Q: What does DFT (r2SCAN) give for ScSi2 (scandium disilicide) (space group Fm-3m, no. 225)?
A: The theoretical density is 2.785 g/cc, the average nearest-neighbor distance is 2.695 angstrom, the lattice constant a is 6.225 angstrom and the smallest separation between any scandium atom and another atom is 2.695 angstrom.

Task: estimate the DFT (r2SCAN) result for La2RhIn4Ge2 (space group I4/mmm, no. 139).
Answer: theoretical density 7.460 g/cc, average nearest-neighbor distance 2.892 angstrom, lattice constant a 4.527 angstrom, c lattice constant 21.41 angstrom and average of the 11 shortest interatomic distances from the In site 3.102 angstrom